Relaxed structures from a DFT study of a Ge vacancy near the interface of pseudomorphic Si0.5Ge0.5 on Si(001)

They can include metastable forms and reference structures, such as a clean host or a free molecule. Learned potentials proposed many of the starting structures, and made any amorphous part.

A periodic cell (Ge119Si360, charge -2), relaxed in HSE06:
479
Lattice="12.174 12.174 0 -12.174 12.174 0 0 0 33.1968" pbc="T T T"
Si -0.59 1.821 0.678
Ge -1.838 5.477 0.673
Ge 1.823 6.676 0.725
Si -6.715 7.971 0.692
Si 5.457 7.972 0.691
Ge -3.064 9.166 0.707
Ge 9.11 9.167 0.703
Ge 0.624 10.313 0.705
Si -7.911 11.576 0.73
Si 4.262 11.577 0.731
Ge -4.271 12.772 0.694
Ge 7.901 12.776 0.694
Si -0.586 13.996 0.681
Si -9.137 15.199 0.736
Si 3.038 15.2 0.739
Si -5.507 16.443 0.673
Si 6.662 16.448 0.676
Ge -1.834 17.645 0.668
Ge 1.828 18.845 0.72
Ge 0.622 22.487 0.703
Ge 0.016 0.023 2.115
Ge -1.187 3.632 2.104
Si 2.403 4.819 2.117
Ge -6.109 6.119 2.063
Ge 6.066 6.114 2.054
Ge -2.398 7.323 2.142
Si 1.215 8.502 2.139
Si -7.286 9.768 2.101
Si 4.884 9.768 2.101
Si -3.702 10.965 2.132
Si 8.469 10.966 2.128
Ge 0.021 12.197 2.119
Si -8.528 13.385 2.115
Si 3.645 13.385 2.118
Ge -4.931 14.63 2.111
Ge 7.235 14.634 2.111
Ge -1.179 15.807 2.108
Si 2.408 16.994 2.122
Ge -2.393 19.493 2.129
Si 1.223 20.672 2.129
Si 0.615 4.265 3.527
Ge 4.221 5.479 3.504
Ge -4.287 6.742 3.544
Si -0.553 7.889 3.539
Ge -9.124 9.157 3.515
Ge 3.048 9.157 3.519
Si -5.5 10.369 3.519
Si 6.672 10.37 3.515
Ge -1.862 11.557 3.515
Ge 10.306 11.559 3.513
Si -10.319 12.795 3.518
Si 1.858 12.796 3.526
Si -6.738 13.968 3.521
Si 5.432 13.971 3.527
Ge -3.053 15.218 3.527
Ge 9.109 15.227 3.523
Si 0.623 16.442 3.536
Ge 4.22 17.66 3.515
Ge -4.282 18.911 3.527
Si -0.544 20.053 3.521
Ge 1.211 2.434 4.947
Si 0.011 6.071 4.899
Si 3.638 7.309 4.907
Si -4.902 8.578 4.918
Si 7.275 8.57 4.898
Ge -1.207 9.709 4.936
Si -9.715 11.013 4.908
Si 2.453 11.012 4.918
Si -6.103 12.176 4.904
Si 6.064 12.176 4.907
Ge -7.322 15.796 4.947
Si 0.023 18.252 4.905
Si 3.638 19.494 4.919
Ge -1.193 21.87 4.907
Ge -3.688 4.882 4.978
Ge -2.453 13.385 4.997
Ge 9.7 13.394 4.987
Ge 1.218 14.61 4.958
Ge 4.853 15.8 4.956
Ge -3.683 17.054 4.964
Ge 1.835 6.662 6.32
Ge -6.715 7.927 6.317
Ge 5.468 7.906 6.296
Si -7.919 11.61 6.282
Si 4.253 11.603 6.291
Si -4.33 12.792 6.329
Si 7.83 12.797 6.334
Ge 1.837 18.865 6.343
Ge -3.065 21.264 6.33
Ge 0.63 22.598 6.329
Si -0.627 1.828 6.365
Si 3.028 3.055 6.369
Ge -1.793 5.489 6.367
Ge -3.085 9.115 6.37
Ge 0.63 10.426 6.353
Si -0.606 13.993 6.388
Si 3.029 15.244 6.385
Si -5.492 16.398 6.351
Si 6.675 16.404 6.37
Ge -1.786 17.653 6.354
Si -1.191 3.63 7.735
Ge 1.19 8.523 7.749
Ge -7.338 9.808 7.731
Ge 4.838 9.777 7.711
Ge 8.534 10.993 7.726
Si -4.905 14.593 7.701
Si 7.252 14.596 7.727
Si -1.189 15.802 7.737
Si -0.03 0.045 7.755
Si 2.456 4.848 7.752
Si -2.47 7.29 7.786
Ge -3.68 11.015 7.784
Si -0.013 12.218 7.805
Ge -8.526 13.395 7.755
Ge 3.645 13.397 7.761
Si 2.46 17.044 7.768
Ge -6.096 18.224 7.756
Ge 6.072 18.241 7.769
Si -2.466 19.449 7.766
Ge 1.205 20.739 7.778
Si 10.365 11.553 9.14
Si -10.405 12.789 9.12
Si -6.667 14.044 9.128
Ge -3.052 15.187 9.087
Ge 9.119 15.198 9.091
Si -4.259 18.857 9.137
Ge 0.633 4.219 9.168
Si 4.243 5.433 9.151
Si -4.278 6.727 9.153
Ge -0.649 7.894 9.207
Ge 3.024 9.139 9.195
Ge -9.146 9.232 9.242
Ge 6.688 10.372 9.159
Ge -5.555 10.454 9.245
Si -1.815 11.557 9.169
Si 1.805 12.792 9.176
Si 5.475 14.057 9.161
Ge 0.624 16.416 9.17
Si 4.236 17.653 9.177
Ge -0.661 20.081 9.188
Ge -3.668 4.89 10.527
Si 2.394 10.99 10.545
Si -7.339 15.795 10.514
Si 4.823 15.839 10.548
Ge -3.678 17.029 10.54
Si 1.305 2.389 10.567
Si 0.049 6.051 10.575
Ge 3.656 7.237 10.589
Ge -4.901 8.545 10.591
Ge 7.301 8.494 10.57
Si -1.271 9.75 10.568
Si -9.788 11.106 10.597
Ge 6.105 12.248 10.584
Ge -2.484 13.355 10.584
Ge 9.752 13.366 10.563
Si 1.252 14.587 10.585
Si 0.03 18.257 10.572
Ge 3.653 19.488 10.606
Si -1.28 21.929 10.553
Ge -6.24 12.315 10.716
Ge 0.596 10.305 11.95
Si -8.964 14.859 11.924
Ge 0.55 22.559 11.93
Ge -0.531 1.767 11.978
Ge -1.798 5.482 11.956
Si 1.875 6.474 11.984
Si 5.487 7.863 11.975
Si -6.755 8.074 12.014
Si -3.067 9.201 11.973
Si 9.109 9.191 11.96
Ge 4.211 11.6 11.956
Si -4.306 12.825 12.047
Si 7.935 12.819 12.013
Ge -0.586 13.959 11.979
Si 3.043 15.228 11.966
Ge -5.519 16.341 11.976
Ge 6.642 16.467 11.97
Ge -1.807 17.657 11.951
Si 1.814 18.827 11.978
Ge -8.323 12.246 12.196
Si 2.537 4.589 13.331
Ge 1.248 8.38 13.328
Ge 4.886 9.716 13.338
Ge -7.408 10.043 13.33
Ge 1.225 20.687 13.339
Ge -1.188 3.63 13.399
Ge -6.155 6.192 13.411
Ge -2.485 7.345 13.36
Si -3.646 11 13.363
Si 8.564 10.998 13.358
Si -12.119 12.15 13.442
Si -0.016 12.117 13.389
Si 3.645 13.434 13.354
Si 7.328 14.638 13.375
Ge -1.228 15.813 13.423
Si 2.431 17.031 13.365
Ge -6.121 18.22 13.409
Ge -2.485 19.517 13.366
Si -4.951 14.563 13.488
Ge -10.008 12.728 14.494
Si 0.697 4.189 14.738
Si 10.375 11.563 14.744
Ge 1.826 12.777 14.742
Si -6.913 13.949 14.668
Si -3.06 3.068 14.771
Si 4.234 5.358 14.798
Si -4.277 6.694 14.79
Ge -0.619 7.912 14.798
Ge 3.07 9.036 14.789
Ge -9.105 9.113 14.806
Ge 6.738 10.374 14.763
Ge -5.489 10.458 14.781
Si -1.831 11.548 14.755
Ge 5.486 14.01 14.772
Si -3.106 15.226 14.773
Si 0.635 16.445 14.759
Si 4.21 17.641 14.794
Si -4.269 18.821 14.786
Ge -0.627 20.13 14.796
Ge 1.335 2.325 16.074
Si -3.657 4.874 16.148
Si -7.233 15.743 16.145
Ge 0.047 6.012 16.159
Si 3.666 7.191 16.172
Ge -4.878 8.539 16.172
Ge 7.317 8.483 16.185
Si -1.225 9.769 16.174
Ge 2.447 10.926 16.189
Ge -9.762 10.987 16.196
Si 6.091 12.176 16.189
Si -6.116 12.307 16.157
Ge -2.459 13.389 16.161
Ge 9.742 13.39 16.151
Ge 1.221 14.635 16.189
Si 4.87 15.853 16.168
Si -3.652 17.028 16.172
Ge 0.014 18.247 16.189
Si 3.657 19.439 16.187
Si -1.231 21.966 16.187
Si -0.546 1.803 17.512
Si -1.833 5.438 17.533
Si -7.876 11.575 17.544
Si -9.062 15.203 17.525
Si -5.476 16.432 17.537
Si 6.7 16.444 17.526
Si 1.858 6.671 17.57
Si -6.716 7.899 17.561
Si 5.455 7.865 17.552
Si -3.021 9.142 17.557
Si 0.581 10.342 17.563
Si 4.293 11.559 17.565
Si -4.301 12.772 17.562
Si 7.902 12.774 17.556
Si -0.622 14 17.57
Si 3.084 15.23 17.564
Si -1.847 17.629 17.556
Si 1.854 18.877 17.577
Si -3.017 21.309 17.564
Si 0.581 22.525 17.574
Si -1.196 3.618 18.883
Si 2.461 4.833 18.905
Si -6.079 6.082 18.911
Si -2.416 7.289 18.887
Si 1.218 8.509 18.905
Si -7.3 9.745 18.906
Si 4.871 9.712 18.906
Si -3.651 10.959 18.917
Si 8.518 10.952 18.919
Si -0.003 12.174 18.921
Si 12.168 12.175 18.924
Si -8.503 13.385 18.912
Si 3.669 13.389 18.914
Si -4.862 14.614 18.913
Si 7.305 14.613 18.897
Si -1.227 15.821 18.928
Si 2.451 17.044 18.927
Si -6.073 18.241 18.921
Si -2.422 19.471 18.914
Si 1.212 20.7 18.921
Si -3.03 3.03 20.254
Si 0.619 4.247 20.256
Si 4.272 5.461 20.277
Si -4.245 6.691 20.259
Si -0.603 7.895 20.268
Si -9.127 9.14 20.269
Si 3.041 9.126 20.269
Si -5.472 10.332 20.274
Si 6.695 10.329 20.273
Si -1.828 11.563 20.281
Si 10.343 11.567 20.28
Si -10.338 12.782 20.267
Si 1.833 12.781 20.269
Si -6.686 13.999 20.276
Si 5.49 14.002 20.275
Si -3.048 15.213 20.288
Si 0.613 16.431 20.274
Si 4.275 17.65 20.284
Si -4.253 18.87 20.276
Si -0.601 20.072 20.283
Si 1.219 2.428 21.629
Si -3.638 4.86 21.617
Si 0.01 6.07 21.625
Si 3.656 7.295 21.626
Si -4.859 8.511 21.631
Si 7.312 8.515 21.642
Si -1.213 9.728 21.627
Si -9.738 10.959 21.634
Si 2.437 10.953 21.63
Si -6.08 12.167 21.629
Si 6.09 12.165 21.627
Si -2.435 13.387 21.643
Si 9.734 13.388 21.637
Si 1.221 14.604 21.633
Si -7.297 15.817 21.643
Si 4.877 15.823 21.641
Si -3.648 17.044 21.64
Si 0.006 18.251 21.643
Si 3.657 19.484 21.629
Si -1.217 21.907 21.632
Si -0.608 1.823 22.991
Si -1.819 5.47 22.987
Si 1.83 6.689 22.989
Si -6.688 7.908 22.991
Si 5.479 7.907 22.992
Si -3.036 9.122 22.993
Si 0.61 10.342 22.99
Si -7.908 11.564 22.991
Si 4.263 11.563 22.99
Si -4.26 12.774 22.998
Si 7.911 12.775 22.995
Si -0.606 13.996 22.996
Si -9.131 15.213 22.993
Si 3.046 15.215 22.994
Si -5.474 16.433 23.001
Si 6.71 16.431 22.989
Si -1.822 17.647 23.001
Si 1.834 18.868 22.994
Si -3.039 21.302 23
Si 0.609 22.52 22.992
Si 1.219 8.516 24.35
Si -7.3 9.736 24.349
Si 4.871 9.735 24.349
Si -1.215 3.648 24.354
Si 2.437 4.865 24.353
Si -6.081 6.082 24.351
Si -2.429 7.296 24.351
Si -3.649 10.948 24.355
Si 8.524 10.953 24.358
Si 0 12.168 24.353
Si 12.172 12.172 24.354
Si -8.521 13.388 24.352
Si 3.653 13.388 24.351
Si -4.866 14.603 24.357
Si 7.307 14.604 24.353
Si -1.215 15.821 24.36
Si 2.438 17.041 24.354
Si -6.086 18.258 24.358
Si -2.431 19.475 24.359
Si 1.218 20.694 24.353
Si 0.609 4.263 25.714
Si 4.261 5.474 25.715
Si -4.256 6.69 25.713
Si -0.607 7.911 25.715
Si -9.128 9.129 25.708
Si 3.044 9.128 25.709
Si -5.478 10.342 25.713
Si 6.694 10.343 25.713
Si -1.826 11.561 25.716
Si 10.347 11.565 25.718
Si -10.348 12.784 25.711
Si 1.826 12.782 25.711
Si -6.695 13.997 25.713
Si 5.479 13.998 25.711
Si -3.041 15.211 25.719
Si 9.133 15.212 25.715
Si 0.611 16.437 25.716
Si 4.266 17.647 25.712
Si -4.259 18.865 25.718
Si -0.607 20.088 25.718
Si 1.219 2.437 27.073
Si -3.652 4.863 27.076
Si 0 6.087 27.078
Si 3.649 7.301 27.07
Si -4.869 8.516 27.073
Si 7.303 8.518 27.075
Si -1.219 9.737 27.077
Si -9.738 10.957 27.067
Si 2.436 10.956 27.068
Si -6.088 12.17 27.07
Si 6.085 12.171 27.07
Si -2.434 13.386 27.08
Si 9.74 13.39 27.081
Si 1.219 14.61 27.073
Si -7.303 15.822 27.075
Si 4.872 15.821 27.074
Si -3.652 17.037 27.078
Si 0 18.262 27.079
Si 3.65 19.475 27.067
Si -1.219 21.914 27.079
Si -0.605 1.828 28.437
Si 3.044 3.046 28.435
Si -1.828 5.476 28.438
Si 1.825 6.7 28.438
Si -6.699 7.904 28.427
Si 5.474 7.905 28.429
Si -3.049 9.131 28.438
Si 9.125 9.132 28.439
Si 0.612 10.352 28.43
Si -7.915 11.565 28.43
Si 4.258 11.565 28.43
Si -4.267 12.779 28.435
Si 7.907 12.781 28.435
Si -0.604 14 28.436
Si 3.045 15.219 28.434
Si -5.479 16.428 28.44
Si 6.696 16.428 28.438
Si -1.827 17.65 28.438
Si 1.827 18.874 28.436
Si 0.612 22.527 28.431
Si -1.216 3.651 29.8
Si 2.438 4.874 29.797
Si 6.077 6.08 29.795
Si -2.446 7.301 29.796
Si 1.217 8.531 29.794
Si -7.308 9.732 29.781
Si 4.866 9.733 29.782
Si -3.657 10.96 29.799
Si 8.516 10.961 29.799
Si -12.162 12.178 29.796
Si 0.012 12.177 29.796
Si -8.525 13.391 29.793
Si 3.649 13.391 29.793
Si -4.877 14.599 29.803
Si 7.296 14.601 29.803
Si -1.215 15.823 29.798
Si 2.438 17.047 29.794
Si 6.077 18.254 29.793
Si -2.446 19.475 29.796
Si 1.218 20.705 29.793
Si -0.616 7.92 31.143
Si -5.494 10.348 31.148
Si 6.68 10.35 31.148
Si -1.82 11.574 31.146
Si 10.353 11.575 31.145
Si -0.615 20.093 31.141
Si 0.617 4.256 31.156
Si 4.256 5.481 31.171
Si -4.279 6.696 31.155
Si -9.126 9.134 31.154
Si 3.047 9.135 31.154
Si -10.338 12.781 31.169
Si 1.836 12.781 31.17
Si -6.712 14.002 31.165
Si 5.461 14.003 31.165
Si -3.045 15.209 31.154
Si 9.127 15.212 31.155
Si 0.619 16.428 31.154
Si 4.257 17.655 31.168
Si -4.279 18.869 31.156
Si 1.233 2.436 32.532
Si -3.696 4.856 32.503
Si 0 6.094 32.486
Si 3.662 7.322 32.523
Si -4.901 8.524 32.51
Si 7.272 8.524 32.509
Si -1.222 9.748 32.496
Si -9.702 10.958 32.527
Si 2.471 10.958 32.528
Si -6.123 12.164 32.512
Si 6.05 12.165 32.512
Si -2.408 13.396 32.518
Si 9.763 13.397 32.516
Si 1.235 14.61 32.532
Si -7.334 15.822 32.537
Si 4.839 15.824 32.537
Si -3.693 17.027 32.5
Si 0.003 18.265 32.482
Si 3.666 19.494 32.52
Si -1.222 21.922 32.493
